At the r²SCAN level, a Ga atom (bonded to 4 O; 3.91 Å from the defect) at an O vacancy holding two H (charge +2; as one H on metal and a hydroxyl; the missing O was bonded to 1 In and 2 Ga; nearest metals Ga at 1.8 Å, Ga at 2.0 Å, In at 2.6 Å, In at 3.3 Å and In at 3.3 Å) in a-In-Ga-O (cation ratio In:Ga = 2:1) (remark: not checked against measurements; a learned potential made the glass; includes a lasting rearrangement of the glass; without the cell's charged background, about 0.2 eV higher per unit of positive charge; with the core hole its sign may differ) shows an initial-state contribution to the Ga 1s binding energy shift from the average over Ga atoms in the defect-free film of 0.17 eV and an initial-state ΔBE(Ga 1s) vs. the same atom without the defect of -0.02 eV.

According to r²SCAN, a Ga atom (bonded to 4 O; 3.40 Å from the defect) at an O vacancy holding one H (charge -1; as H on metal; the missing O was bonded to 1 In and 2 Ga; nearest metals Ga at 1.4 Å, Ga at 1.6 Å, In at 2.4 Å, Ga at 2.8 Å and Ga at 3.4 Å) in a-In-Ga-O (cation ratio In:Ga = 1:5) (remark: not checked against measurements; a learned potential made the glass; metals trap two of the electrons, and in HSE06 such forms are almost never as stable as charge +1; without the cell's charged background, about 0.2 eV higher per unit of positive charge; with the core hole its sign may differ) has an initial-state contribution to the Ga 1s binding energy shift from the average over Ga atoms in the defect-free film of 0.22 eV and an initial-state ΔBE(Ga 1s) vs. the same atom without the defect of 0.07 eV.

At the r²SCAN level, a Ga atom (bonded to 4 O; 3.38 Å from the defect) at an O vacancy holding one H (charge +1; as H on metal; the missing O was bonded to 2 In and 1 Ga; nearest metals In at 1.9 Å, In at 2.1 Å, Ga at 2.7 Å, Ga at 3.1 Å and Ga at 3.4 Å) in amorphous phase of In-Ga-Zn-O with 3:2:1 cation stoichiometry (remark: not checked against measurements; a learned potential made the glass; without the cell's charged background, about 0.2 eV higher per unit of positive charge; with the core hole its sign may differ) shows an initial-state contribution to the Ga 1s binding energy shift from the average over Ga atoms in the defect-free film of -0.28 eV and an initial-state ΔBE(Ga 1s) vs. the same atom without the defect of -0.19 eV.

At the r²SCAN level, a Ga atom (bonded to 4 O; 3.95 Å from the defect) at interstitial H (charge +1; as a hydroxyl; nearest metals Zn at 2.6 Å, Zn at 2.6 Å, Zn at 2.7 Å, Zn at 3.1 Å and Ga at 3.4 Å) in a-Ga-Zn-O (cation ratio Ga:Zn = 1:5) (remark: not checked against measurements; a learned potential made the glass; includes a lasting rearrangement of the glass; without the cell's charged background, about 0.2 eV higher per unit of positive charge; with the core hole its sign may differ) shows an initial-state contribution to the Ga 1s binding energy shift from the average over Ga atoms in the defect-free film of -0.22 eV and an initial-state ΔBE(Ga 1s) vs. the same atom without the defect of -0.07 eV.

At the r²SCAN level, a Ga atom (bonded to 4 O; 3.10 Å from the defect) at interstitial H (charge +1; as a hydroxyl; nearest metals Ga at 2.3 Å, In at 2.6 Å, In at 2.8 Å, Ga at 3.1 Å and In at 3.2 Å) in amorphous phase of In-Ga-Zn-O with 2:1:1 cation stoichiometry (remark: not checked against measurements; a learned potential made the glass; includes a lasting rearrangement of the glass; without the cell's charged background, about 0.2 eV higher per unit of positive charge; with the core hole its sign may differ) shows an initial-state contribution to the Ga 1s binding energy shift from the average over Ga atoms in the defect-free film of 0.13 eV and an initial-state ΔBE(Ga 1s) vs. the same atom without the defect of -0.18 eV.

According to r²SCAN, a Ga atom (with a share of the trapped electrons; neighbours O at 1.89, 1.90 and 1.93 Å; nearest metal Ga at 2.52 Å; 4.05 Å from the defect) at an O vacancy holding one H (charge -1; as H on metal; the missing O was bonded to 3 Ga; nearest metals Ga at 2.0 Å, Ga at 2.0 Å, Ga at 2.6 Å, Ga at 2.7 Å and Ga at 3.0 Å) in Ga₂O₃ in the amorphous state (remark: not checked against measurements; a learned potential made the glass; metals trap two of the electrons; without the cell's charged background, about 0.2 eV higher per unit of positive charge; with the core hole its sign may differ) has an initial-state contribution to the Ga 1s binding energy shift from the average over Ga atoms in the defect-free film of -0.21 eV and an initial-state ΔBE(Ga 1s) vs. the same atom without the defect of -0.19 eV.

At the r²SCAN level, a Ga atom (bonded to 4 O; 2.73 Å from the defect) at interstitial H (charge -1; as H on metal; nearest metals In at 1.9 Å, In at 2.0 Å, Ga at 2.7 Å, In at 3.1 Å and Zn at 3.2 Å) in amorphous In-Ga-Zn oxide (In:Ga:Zn = 2:3:1) (remark: not checked against measurements; a learned potential made the glass; usually not the lowest form at this charge; includes a lasting rearrangement of the glass; without the cell's charged background, about 0.2 eV higher per unit of positive charge; with the core hole its sign may differ) shows an initial-state contribution to the Ga 1s binding energy shift from the average over Ga atoms in the defect-free film of 0.06 eV and an initial-state ΔBE(Ga 1s) vs. the same atom without the defect of -0.03 eV.

At the r²SCAN level, a Ga atom (bonded to 4 O; 3.98 Å from the defect) at interstitial H (charge -1; as H on metal; nearest metals Ga at 1.5 Å, Zn at 2.1 Å, Ga at 2.7 Å, Zn at 2.9 Å and Ga at 3.1 Å) in a-Ga-Zn-O (cation ratio Ga:Zn = 1:1) (remark: not checked against measurements; a learned potential made the glass; usually not the lowest form at this charge; without the cell's charged background, about 0.2 eV higher per unit of positive charge; with the core hole its sign may differ) shows an initial-state contribution to the Ga 1s binding energy shift from the average over Ga atoms in the defect-free film of 0.13 eV and an initial-state ΔBE(Ga 1s) vs. the same atom without the defect of -0.26 eV.

According to r²SCAN, a Ga atom (bonded to 4 O; 3.39 Å from the defect) at interstitial H (charge -1; as a hydroxyl; nearest metals Ga at 2.4 Å, Ga at 2.5 Å, Ga at 2.6 Å, Ga at 2.8 Å and Zn at 3.0 Å) in a-Ga-Zn-O (cation ratio Ga:Zn = 2:1) (remark: not checked against measurements; a learned potential made the glass; metals trap two of the electrons; includes a lasting rearrangement of the glass; without the cell's charged background, about 0.2 eV higher per unit of positive charge; with the core hole its sign may differ) has an initial-state contribution to the Ga 1s binding energy shift from the average over Ga atoms in the defect-free film of 0.01 eV and an initial-state ΔBE(Ga 1s) vs. the same atom without the defect of -0.07 eV.

At the r²SCAN level, a Ga atom (bonded to 5 O; 3.95 Å from the defect) at interstitial H (charge -1; as H on metal; nearest metals In at 1.8 Å, In at 2.0 Å, Ga at 2.7 Å, Ga at 2.9 Å and Ga at 3.0 Å) in a-In-Ga-O (cation ratio In:Ga = 1:2) (remark: not checked against measurements; a learned potential made the glass; usually not the lowest form at this charge; without the cell's charged background, about 0.2 eV higher per unit of positive charge; with the core hole its sign may differ) shows an initial-state contribution to the Ga 1s binding energy shift from the average over Ga atoms in the defect-free film of -0.43 eV and an initial-state ΔBE(Ga 1s) vs. the same atom without the defect of -0.29 eV.

According to r²SCAN, a Ga atom (bonded to 4 O; 3.42 Å from the defect) at an O vacancy holding two H (charge +2; as one H on metal and a hydroxyl; the missing O was bonded to 2 In and 2 Ga; nearest metals Ga at 1.8 Å, In at 2.4 Å, Ga at 2.4 Å, In at 2.4 Å and Ga at 3.4 Å) in amorphous In-Ga oxide (In:Ga = 3:1) (remark: not checked against measurements; a learned potential made the glass; without the cell's charged background, about 0.2 eV higher per unit of positive charge; with the core hole its sign may differ) has an initial-state contribution to the Ga 1s binding energy shift from the average over Ga atoms in the defect-free film of 0.22 eV and an initial-state ΔBE(Ga 1s) vs. the same atom without the defect of -0.05 eV.

At the r²SCAN level, a Ga atom (bonded to 4 O; to 5 O without the defect; 2.52 Å from the defect) at an O vacancy (charge 0; the missing O was bonded to 1 In and 2 Ga; nearest metals In at 1.5 Å, Ga at 1.8 Å, Ga at 2.5 Å, Ga at 3.0 Å and Ga at 3.6 Å) in amorphous In-Ga oxide (In:Ga = 1:1) (remark: not checked against measurements; a learned potential made the glass; with the core hole its sign may differ) shows an initial-state contribution to the Ga 1s binding energy shift from the average over Ga atoms in the defect-free film of 0.49 eV and an initial-state ΔBE(Ga 1s) vs. the same atom without the defect of 0.38 eV.

According to r²SCAN, a Ga atom (bonded to 4 O; 2.45 Å from the defect) at interstitial H (charge +1; as a hydroxyl; nearest metals Ga at 2.4 Å, Ga at 2.5 Å, In at 2.6 Å, Ga at 2.7 Å and In at 3.0 Å) in amorphous phase of In-Ga-Zn-O with 1:2:1 cation stoichiometry (remark: not checked against measurements; a learned potential made the glass; without the cell's charged background, about 0.2 eV higher per unit of positive charge; with the core hole its sign may differ) has an initial-state contribution to the Ga 1s binding energy shift from the average over Ga atoms in the defect-free film of 0.29 eV and an initial-state ΔBE(Ga 1s) vs. the same atom without the defect of 0.24 eV.

At the r²SCAN level, a Ga atom (bonded to 4 O; 2.70 Å from the defect) at an O vacancy with one H 2.9 Å away (charge -1; as H on metal; the missing O was bonded to 3 Ga; the metals nearest to the vacant site are Ga at 1.6 Å, Ga at 1.6 Å, Ga at 2.1 Å, Ga at 3.4 Å and Ga at 3.4 Å) in a-Ga-Zn-O (cation ratio Ga:Zn = 5:1) (remark: not checked against measurements; a learned potential made the glass; metals trap two of the electrons; without the cell's charged background, about 0.2 eV higher per unit of positive charge; with the core hole its sign may differ) shows an initial-state contribution to the Ga 1s binding energy shift from the average over Ga atoms in the defect-free film of 0.15 eV and an initial-state ΔBE(Ga 1s) vs. the same atom without the defect of 0.01 eV.

At the r²SCAN level, a Ga atom (bonded to 4 O; 2.88 Å from the defect) at an O vacancy (charge +2; the missing O was bonded to 1 Ga and 3 Zn; nearest metals Zn at 2.1 Å, Zn at 2.3 Å, Ga at 2.9 Å, Zn at 2.9 Å and Zn at 3.4 Å) in amorphous phase of In-Ga-Zn-O with 1:1:2 cation stoichiometry (remark: not checked against measurements; a learned potential made the glass; without the cell's charged background, about 0.2 eV higher per unit of positive charge; with the core hole its sign may differ) shows an initial-state contribution to the Ga 1s binding energy shift from the average over Ga atoms in the defect-free film of 0.07 eV and an initial-state ΔBE(Ga 1s) vs. the same atom without the defect of 0.26 eV.

At the r²SCAN level, a Ga atom (bonded to 4 O; to 5 O without the defect; 2.48 Å from the defect) at an O vacancy (charge +2; the missing O was bonded to 2 Ga and 1 Zn; nearest metals Ga at 1.4 Å, Zn at 2.2 Å, Ga at 2.5 Å, Zn at 2.7 Å and Zn at 2.8 Å) in amorphous phase of In-Ga-Zn-O with 2:1:3 cation stoichiometry (remark: not checked against measurements; a learned potential made the glass; includes a lasting rearrangement of the glass; without the cell's charged background, about 0.2 eV higher per unit of positive charge; with the core hole its sign may differ) shows an initial-state contribution to the Ga 1s binding energy shift from the average over Ga atoms in the defect-free film of 0.10 eV and an initial-state ΔBE(Ga 1s) vs. the same atom without the defect of 0.21 eV.

According to r²SCAN, a Ga atom (bonded to 4 O; 3.69 Å from the defect) at interstitial H (charge -1; as a hydroxyl; nearest metals Ga at 2.3 Å, Zn at 2.6 Å, Ga at 2.6 Å, In at 2.8 Å and Zn at 2.9 Å) in amorphous phase of In-Ga-Zn-O with 1:4:1 cation stoichiometry (remark: not checked against measurements; a learned potential made the glass; metals trap two of the electrons, and in HSE06 such forms are almost never as stable as charge +1; includes a lasting rearrangement of the glass; without the cell's charged background, about 0.2 eV higher per unit of positive charge; with the core hole its sign may differ) has an initial-state contribution to the Ga 1s binding energy shift from the average over Ga atoms in the defect-free film of 0.13 eV and an initial-state ΔBE(Ga 1s) vs. the same atom without the defect of 0.05 eV.

According to r²SCAN, a Ga atom (bonded to 4 O; 3.42 Å from the defect) at an O vacancy (charge 0; the missing O was bonded to 2 In and 2 Zn; nearest metals In at 1.9 Å, In at 1.9 Å, Zn at 2.2 Å, Zn at 2.3 Å and Ga at 3.4 Å) in amorphous phase of InGaZnO₄ (3 K/ps quench) (remark: not checked against measurements; a learned potential made the glass; with the core hole its sign may differ) has an initial-state contribution to the Ga 1s binding energy shift from the average over Ga atoms in the defect-free film of 0.13 eV and an initial-state ΔBE(Ga 1s) vs. the same atom without the defect of 0.22 eV.

According to r²SCAN, a Ga atom (bonded to 4 O; 3.59 Å from the defect) at interstitial H (charge -1; as a hydroxyl; nearest metals Ga at 2.3 Å, Zn at 2.5 Å, Zn at 3.0 Å, In at 3.2 Å and Zn at 3.4 Å) in amorphous phase of In-Ga-Zn-O with 1:3:2 cation stoichiometry (remark: not checked against measurements; a learned potential made the glass; metals trap two of the electrons, and in HSE06 such forms are almost never as stable as charge +1; without the cell's charged background, about 0.2 eV higher per unit of positive charge; with the core hole its sign may differ) has an initial-state contribution to the Ga 1s binding energy shift from the average over Ga atoms in the defect-free film of -0.41 eV and an initial-state ΔBE(Ga 1s) vs. the same atom without the defect of -0.07 eV.